Calculated properties

## a free-standing (101) film of 6 cation layers cut from tetragonal (P42/nmc) HfO2, indexed on a 3.6 × 3.6 × 5.2 Å cell, bare, doped with 1 Ca for Hf and 1 O vacancy per 45 Å² cell, dopants in the outermost cation layer
r2SCAN+rVV10 results
remark: not checked against measurements; includes the doped film's leaving its phase
average effective coordination number of Ca: 6.7
average bond length around calcium: 2.418 Å
average Bader charge of Ca: 1.62 e
shortest Ca–V_O distance: 4.13 Å
average change in the vectors between bonded atoms far from any dopant: 0.49 Å